First-principles data

[rev-vdW-DF2] reaction cyclo[C(CH2CH3)(SiH2)CHCHCHCH]* → cyclo[C(CH2CH3)(SiH)CHCHCHCH]* + H* on Ni/Si-terminated NiSi(010) (axes b < a < c): silicon-hydrogen distance in the activated complex (bond being broken) = 1.78 Å, modulus of the imaginary harmonic frequency of the transition structure on a rigid slab = 352 cm-1, Bader charge on the adsorbate in the transition state (net) = -1.20 e, ΔZPE‡ (forward) = -0.05 eV